{"formula": "delafossite AgScO₂", "xc": "G0W0+BSE", "ground-state direct-exciton binding energy [eV]": 0.355, "E_opt (first bright exciton) [eV]": 3.809, "index of refraction n at a wavelength of 589 nm accounting for electron-hole attraction": 2.481}
{"formula": "C₄H₅N₃O₂", "sg": "P1", "case": "+1.5% strain applied along the [100] axis", "xc": "HSE06+BSE", "ground-state direct-exciton binding energy [eV]": 2.665, "E_opt (first bright exciton) [eV]": 2.270}
{"formula": "fluorite ceric oxide", "xc": "HSE06+BSE", "remark": "doubtful", "ground-state direct-exciton binding energy [eV]": 0.445, "E_opt (first bright exciton) [eV]": 3.350, "index of refraction n at a wavelength of 589 nm accounting for electron-hole attraction": 2.695, "experimental value": "refractive index = 2.2 (fluorite, infrared)"}
{"formula": "Ruddlesden-Popper Ba2ZrO4", "sg": "I4/mmm", "case": "+2% uniaxial strain along [001]", "xc": "HSE06+BSE", "remark": "doubtful: the reference from which the result counts may be unsound", "ground-state direct-exciton binding energy [eV]": 0.472}